Calculated properties

Formula, Space group, Case, Method, Workfunction [eV]
PrMn4Al8, I4/mmm, "(110)-oriented surface, top layer half a plane of PrMn2, then 2 Al", r2SCAN, 3.48
SmAuGe, P63mc, "(0001) surface, ending in half a plane of Sm over Au", r2SCAN, 2.22